Computed values

Q: What does RPBE + harmonic transition-state theory on rescaled rev-vdW-DF2 geometries and vibrations give for N out-diffusion at the Al/Sc-terminated Al₃Sc(111) surface (1.1 N nm⁻², initial state: lowest-energy site 2.15–4.3 Å deep, final state: lowest-energy site ≤ 2.15 Å deep) (remark: not checked against measurements)?
A: The log₁₀(k/s⁻¹) at 200 °C is 2.6, the log₁₀(k/s⁻¹) at 300 °C is 4.4 and the log₁₀(k/s⁻¹) at 400 °C is 5.7.

Task: estimate the PBE0-D3(BJ)//ωB97X-D3(BJ) result for the gas-phase formation of NbH(CH₃O)₄ and CH₃OSiH₂SiH₃ from Nb(CH₃O)₅ and Si₂H₆ via ligand exchange (remark: not checked against measurements; the saddle lies below the separated products).
Answer: enthalpy barrier at 298 K with respect to the free reactants on the singlet potential energy surface 20.8 kJ mol⁻¹

Task: estimate the ωB97M-V/SMD//B3LYP-D4 result for acid attack by aqueous H₃O⁺ on the silicon nitride model cluster SiF₃-NH₂ with hydrolysis of its Si–N bond (3 extra explicit H2O, [etchant] = 1 M, associative pathway) (remark: this method missed its lab check; probably too high, as the hydronium must stay beside the bond).
Answer: E_el(reactant complex) − E_el(separated reactants) -25.4 kJ mol⁻¹, TS1 electronic energy relative to infinitely separated reactants (Si-O bond forming, H transferring) -16.8 kJ mol⁻¹, ΔE_el (separated reactants → INT1 adduct) -36.6 kJ mol⁻¹, electronic energy of the second transition state (hydrogen transfer) with respect to the isolated reactants -33.1 kJ mol⁻¹, electronic energy of the second intermediate (adduct) relative to the isolated reactants -81.5 kJ mol⁻¹ and ΔE_elec of the adduct intermediate Int3 vs. separated reactants -102.0 kJ mol⁻¹

Q: What does RPBE on r2SCAN geometries give for dissolved Au in WN in Pm-3m (rich limits set by the pure elements or spontaneous vacancies, ignoring other compounds) (remark: not checked against measurements)?
A: The activation energy for interstitial diffusion at equilibrium under W-rich conditions, referenced to the most stable site is 4.33 eV and the activation energy for interstitial diffusion at equilibrium under N-rich conditions, referenced to the most stable site is 4.26 eV.

Q: What does HSE06 + a hydrogenic model with r2SCAN's band mass give for interstitial Zn in rhombohedral Sb2Te3 in R-3m (remark: an unsure finite-size correction; a lower state may be missing; spin-orbit coupling matters here, and is left out; this method missed its lab check)?
A: The (+/2+) thermodynamic transition level above the valence band edge is 0.43 eV, the (+/2+) thermodynamic transition level below the conduction band edge is 0.00 eV, the (0/+) thermodynamic transition level above the valence band edge is 0.43 eV and the (0/+) thermodynamic transition level below the conduction band edge is 0.00 eV.

Task: estimate the ωB97X-D3(BJ) result for a ligand-exchange intermediate for TiCl₄(g) + Al(C₂H₅)₃(g) → Ti(C₂H₅)Cl₃(g) + Al(C₂H₅)₂Cl(g) (2S+1 = 1, both reactant-side and product-side bonds present).
Answer: Ti–Cl separation for the bond that undergoes scission in the reaction 2.58 Å, bond order (Mayer) of the Ti–Cl bond broken on going from reactants to products 0.50, Al–C separation for the bond that undergoes scission in the reaction 2.03 Å, bond order (Mayer) of the Al–C bond broken on going from reactants to products 0.63, Ti–C distance (bond formed in the reaction) 2.43 Å and titanium-carbon bond order from Mayer analysis for the bond that the reaction forms 0.52

Task: estimate the r2SCAN-D4/SMD//B3LYP-D4 with no outer waters result for the aqueous conversion of [CdF3(H2O)2]⁻ (distorted trigonal bipyramidal, singlet) to [CdF3(H2O)]⁻ (tetrahedral, singlet) (mass-balanced with liquid-phase water) (remark: not checked against measurements).
Answer: standard Gibbs energy change at 25 °C 4.3 kJ mol⁻¹

Task: estimate the transition-state theory on r2SCAN+rVV10 result for the reaction C2H5S* → C2H5* + S* at a full inhibitor layer of diethyl sulfide (bound by Et2S → C2H5S* + C2H5*; 2.6 per nm²) on bare molybdenum(110) (simulation cell cross-section 1.54 nm²) (remark: this method missed its lab check on layers' densities and losses; other bonds change too; the products may lie far above their lowest places; the reference surface relaxed to a lower form).
Answer: log10(k_rev/s⁻¹) at 250 °C 3.7

Q: What does DD-r2SCAN give for Na on Al's site in wurtzite AlN in P63mc (in its lowest form at each charge) (remark: not checked against measurements)?
A: The lowest principal value of the defect elastic dipole, q = -2, Fermi energy at the valence-band maximum (expansion positive) is -0.9 eV, the middle eigenvalue of the elastic dipole tensor, charge state -2, E_F at the valence band maximum (positive for lattice expansion) is 22.9 eV and the maximum principal elastic dipole, charge -2, E_F − E_VBM = 0 (positive for expansion) is 22.9 eV.

Task: estimate the r²SCAN result for a Clᵢ center in Ni₃Al in Pm3̄m (another low site, Cl next to 6 Ni, host Ni displaced off the lattice sites, 1.21 Å from the nearest ideal Ni site) (remark: not checked against measurements; run without spin, though r2SCAN would give the crystal moments; the small cell strains the interstitial, raising its energy).
Answer: relative energy E_rel with respect to the site most favoured by r2SCAN (Cl with 6 neighbouring Ni, no zero-point correction) 0.00 eV

Q: What does r²SCAN give for the asymmetric 61.9° grain boundary (1 -5 5)/(-7 -1 1) (Σ17) in CsCl-type IrAl (remark: not checked against measurements)?
A: The grain-boundary energy γ_GB is 1.66 J/m^2.

Q: What does HSE06 on r2SCAN geometries give for the (4,4) quadruple Shockley-type stacking fault on (0001) in SiC in P6₃mc (4H stacking, Zhdanov indices ordered towards the Si-face side)?
A: The potential energy offset for electrons across the fault, cation-face side minus anion-face side is -0.259 eV.

Task: estimate the B2GP-PLYP-D3(BJ)//ωB97X-D3(BJ) result for the polar dissociation of an isolated ZrH₃(SH) molecule to ZrH₂(SH)⁺ and H⁻ by electron impact (remark: not checked against measurements).
Answer: thermochemical threshold at 0 K 9.63 eV

Q: What does RPBE//rev-vdW-DF2 give for the reaction Rh(C2H4)2(Cp)* → Rh(C2H4)(Cp)* + C2H4* on Al/Rh-terminated RhAl(110) (remark: this method puts whole depositions too far uphill)?
A: The ΔE of reaction with adsorbates at infinite separation is -0.61 eV.

Task: estimate the ωB97M-V//PBE0-D3(BJ) result for the gas-phase reaction Ti(NMe2)3(iPr-amd) → Ti(NMe2)3 + iPr-amd (iPr-amd: N,N'-diisopropylacetamidinato) (remark: not checked against measurements).
Answer: bond strength as the dissociation enthalpy at T = 298 K 370.7 kJ mol⁻¹, reaction Gibbs free energy at 298 K and 1 bar 302 kJ mol⁻¹, reaction Gibbs free energy at 500 K and 1 bar 254 kJ mol⁻¹ and reaction Gibbs free energy at 700 K and 1 bar 208 kJ mol⁻¹

Q: What does RPBE give for a 6-atom iridium nucleus on clean WC(0001) (W-terminated) (lowest-energy structure found, unreacted with the surface) (remark: the same calculation in r2SCAN+rVV10 missed its lab check; a larger cell may hold a lower, longer shape)?
A: The per-atom dissociation energy of the supported cluster into isolated adatoms is 0.19 eV, the ΔE for detaching one adatom to infinite separation on the surface is 0.14 eV, the E/atom above the bulk metal is -0.25 eV, the binding energy per atom relative to free atoms (positive = bound) is 6.78 eV, the fragmentation energy, N → 4 + 2 atoms, both fragments adsorbed is 0.49 eV and the fragmentation energy, N → 3 + 3 atoms, both fragments adsorbed is 0.28 eV.

Task: estimate the PBEsol on HSE06 geometries result for the Fe_Ga–V_N pair in wurtzite GaN in P6₃mc (charge +2, spin 2, about Cs symmetry, nucleus: N with 3 Ga at 1.92 to 1.96 Å and 1 Fe at 1.93 Å, 1.93 Å from the atom with the most spin).
Answer: a_iso(¹⁴N) 3.08 MHz, ¹⁴N anisotropic hyperfine constant b (A∥ = a + 2b) 0.79 MHz, quadrupolar coupling constant C_Q for nitrogen-14 -0.75 MHz and ∫(ρ↑ − ρ↓) dV over the atom's Voronoi cell 0.170 electrons

Q: What does B2GP-PLYP-D3(BJ)//ωB97X-D3(BJ) give for the dissociative attachment process e + SbFBr → Br⁻ + SbF in the gas phase (remark: not checked against measurements)?
A: The thermochemical threshold at 0 K is -0.47 eV.

Task: estimate the PBEsol at r2SCAN's lattice result for the C_Si–Nᵢ pair in diamond cubic Si in Fd3̄m (charge 0, C1 symmetry, local vibrational mode: the 2nd highest of 5).
Answer: harmonic wavenumber for a supercell of 64 lattice sites with single-k-point sampling 742 cm-1

Q: What does a collision-limit estimate on r2SCAN-D4//PBE0-D3(BJ) give for the gas-phase reaction Ti(NHMe)(NMe2)3 → Ti(NMe2)3 + NHMe (remark: not checked against measurements)?
A: The log10 of the upper limit to the high-pressure-limit rate constant (s⁻¹) at 200 °C is -19.2, the log10 of the upper limit to the high-pressure-limit rate constant (s⁻¹) at 300 °C is -12.5 and the log10 of the upper limit to the high-pressure-limit rate constant (s⁻¹) at 400 °C is -7.9.

Q: What does HSE06 on r2SCAN geometries give for an O atom (bonded to 3 In at 2.08 to 2.18 Å) in amorphous In-Ga oxide (In:Ga = 1:1) (defect-free, quenched sample 1) (remark: such values missed their lab check; a learned potential made the glass)?
A: The ¹⁷O quadrupolar coupling constant C_Q is 4.68 MHz.

Task: estimate the TASK on r2SCAN geometries result for tin-doped β-Ga₂O₃ (C2/m) at a doping level of 9.5×10²⁰ cm⁻³ (2.5% of the gallium sites) (neutral dopant in a periodic supercell, site coordinated by 6 O, undoped r2SCAN lattice parameters, without SOC) (remark: not checked against measurements).
Answer: calculated host bandgap before doping 4.059 eV

Task: estimate the HSE06 on r2SCAN geometries result for an O atom (bonded to 1 In and 2 Zn; 3.54 Å from the defect) at interstitial H (charge +1; as a hydroxyl; nearest metals Zn at 2.5 Å, Zn at 2.6 Å, In at 2.8 Å, Zn at 2.8 Å and Zn at 2.9 Å) in amorphous 1:1:2 indium-gallium-zinc oxide (remark: such values missed their lab check; a learned potential made the glass).
Answer: ¹⁷O quadrupolar coupling constant C_Q 5.29 MHz

Q: What does scalar-relativistic PBE0 give for a pair of neutral Ni and In atoms in vacuum (lowest electronic state found, relative to the separated-atom limit) (remark: not checked against measurements)?
A: The interaction energy at a separation of 1.3 Å is 39.10 eV, the interaction energy at a separation of 1.4 Å is 24.46 eV, the interaction energy at a separation of 1.5 Å is 15.03 eV, the interaction energy at a separation of 1.6 Å is 8.985 eV, the interaction energy at a separation of 1.8 Å is 2.638 eV and the interaction energy at a separation of 2 Å is -0.226 eV.

Q: What does collision theory for hard spheres 5 Å across give for TiBr₄ + SiH₃ → TiBr₃ + SiH₃Br (abstraction, gas phase) (remark: not checked against measurements; no saddle was found, and the real rate may be far lower)?
A: The upper limit to log₁₀ k at 100 °C (high-pressure limit, k in cm³ molecule⁻¹ s⁻¹) is -9.4, the upper limit to log₁₀ k at 200 °C (high-pressure limit, k in cm³ molecule⁻¹ s⁻¹) is -9.3, the upper limit to log₁₀ k at 300 °C (high-pressure limit, k in cm³ molecule⁻¹ s⁻¹) is -9.3 and the upper limit to log₁₀ k at 400 °C (high-pressure limit, k in cm³ molecule⁻¹ s⁻¹) is -9.3.

Q: What does DD-r2SCAN + one-dimensional multiphonon theory with HSE06 coupling give for O on N's site in β-Si3N4 in P63/m (on the N site with 3 Si neighbours at a mean 1.73 Å, net spin 0 μB at charge +1 and 1 μB at charge 0) (remark: one charge is never the lowest (negative U); one vibration describes it poorly; from an extrapolated curve; other routes probably dominate; such values missed their lab check badly, and real capture can be far faster)?
A: The σ_n (direct multiphonon, 300 K, q = +1) is 5.6e-15 cm².

Q: What does GGA-PBEsol give for Cd₃In in Pm3̄m (remark: not checked against measurements; the lattice has imaginary phonons at 295 K in one or more functionals)?
A: The Drude plasma frequency squared, (ħω_p,D)² is 89.9 eV².

Q: What does harmonic transition-state theory on RPBE//rev-vdW-DF2 give for splitting of chemisorbed CF₃CHCHC(CF₃)O into adsorbed CF₃CCHC(CF₃)O and a hydrogen adatom on Al-terminated θ-CuAl₂(001)?
A: The log10 k_fwd (s⁻¹) at 200 °C is -0.5, the log10 k_fwd (s⁻¹) at 300 °C is 2.0, the log10 k_fwd (s⁻¹) at 400 °C is 3.8 and the log10 of the reactive sticking coefficient at 300 °C is -2.1.

Task: estimate the r2SCAN+rVV10 result for MeCHO adsorbed on amorphous HfO2 with 6.7 OH per nm² (molecular adsorbate, areal density 0.84 nm⁻²) (remark: one small patch, and a learned potential made the glass; a bond of the surface opens).
Answer: shortest bond from adsorbate O to surface Hf 2.14 Å, shortest bond from adsorbate C to surface O 1.45 Å, largest change in C-O bond length on adsorption 0.186 Å, largest change in C-H bond length on adsorption -0.017 Å and largest Δd(C-C) on adsorption 0.009 Å

Q: What does r2SCAN ΔSCF on HSE06 geometries give for a Ge atom (bonded to 3 Si at 2.42 to 2.69 Å and 1 Ge at 2.48 Å; 2.0 Å from the defect's centre; 6.2 Å into the Si0.75Ge0.25 from the interface) at a Si vacancy (charge -1; spin moment 1 μB; 4.5 Å into the Si0.75Ge0.25 from the interface) in a stack of SiO₂ on strained Si₀.₇₅Ge₀.₂₅(110) lattice-matched in plane to Si (remark: atoms' shifts narrowly missed their lab check; one small model of the interface; the mean of any spin-split line)?
A: The Ge 2p BE shift vs. the same atom without the defect is -0.27 eV.

Q: What does a mean-field microkinetic model on RPBE//rev-vdW-DF2 (worse than guessing on published processes) give for three-step thermal ALD of NiSi₂ with Ni(PF₃)₄, Si₂Cl₆ and H₂ pulses, in that order, on Si-terminated NiSi₂(111) (doses: 10 Pa for 2 s then 100 Pa for 10 s then 100 Pa for 10 s, with 5 s purges) (remark: this model missed its lab check; no growth of NiSi2; that may be false, as this functional puts deposition too far uphill)?
A: The net Ni gain per ALD cycle at a substrate temperature of 400 °C is 0.00 atoms/nm² and the net Si gain per ALD cycle at a substrate temperature of 400 °C is 0.00 atoms/nm².

Q: What does r²SCAN give for S replacing Ru at the peak of the γ-surface path for a 1/3[11̄00] displacement on (0001) in Ru in P6₃/mmc?
A: The sulfur Bader net charge at the nearest site to the fault plane is -0.59 e, the nearest-neighbor distance of S on the site nearest the fault plane is 2.386 Å, the sulfur Bader net charge away from the fault (bulk-like site) is -0.54 e, the shortest bond length of S in the bulk-like region away from the fault is 2.324 Å and the relaxation volume at a bulk-like site far from the fault plane is 1.6 Å³.